First-principles data

the learned potential PET-MAD, at its own relaxed structure and not DFT's predicts that CuZn4 [P-3m1] has a MLIP-relaxed volume of 13.50 Å^3/atom, an E_f (MLIP energies, MLIP-relaxed geometries) of -0.031 eV per atom and a ML-potential decomposition energy (negative if stable, all structures relaxed with the same potential) of 55 meV/atom. the learned potential PET-MAD, at its own relaxed structure and not DFT's gives Th3Pb2C2 [R-3m] a MLIP-relaxed volume of 24.27 Å^3/atom, an E_f (MLIP energies, MLIP-relaxed geometries) of -0.391 eV per atom and a ML-potential decomposition energy (negative if stable, all structures relaxed with the same potential) of 127 meV/atom. the learned potential PET-MAD, at its own relaxed structure and not DFT's predicts that AcRe4Al8 [I4/mmm] has a MLIP-relaxed volume of 17.13 Å^3/atom, an E_f (MLIP energies, MLIP-relaxed geometries) of -0.311 eV per atom and a ML-potential decomposition energy (negative if stable, all structures relaxed with the same potential) of 31 meV/atom. the learned potential PET-MAD, at its own relaxed structure and not DFT's predicts that NaMgSbO4 [P2/m] has a MLIP-relaxed volume of 12.99 Å^3/atom, an E_f (MLIP energies, MLIP-relaxed geometries) of -2.051 eV per atom and a ML-potential decomposition energy (negative if stable, all structures relaxed with the same potential) of 75 meV/atom. the learned potential PET-MAD, at its own relaxed structure and not DFT's gives NaAl2SbO6 [Cmcm] a MLIP-relaxed volume of 12.65 Å^3/atom, an E_f (MLIP energies, MLIP-relaxed geometries) of -2.458 eV per atom and a ML-potential decomposition energy (negative if stable, all structures relaxed with the same potential) of 83 meV/atom.